Simulation summary

| compound | space group | method | result |
|---|---|---|---|
| KLiIn2Sb2 | P3m1 | r2SCAN meta-GGA | average electron effective mass 0.07 mₑ |
| tetragonal AcCuSb$_{2}$ | I4/mmm, tetragonal | r²SCAN+rVV10 | average volume per atom 26.5 Å3/atom |
| rhombohedral NpSbO$_{6}$ | R$\bar{3}$, rhombohedral | DFT (PBEsol) | average volume per atom 14.4 Å3/atom |
| rhombohedral CsCrF$_{7}$ | R3, rhombohedral | r²SCAN+rVV10 | mass density 3.93 g/cm3; energy relative to the most stable decomposition products 91 meV per atom; cohesive energy (E$_{coh}$) 3.56 eV atom⁻¹ |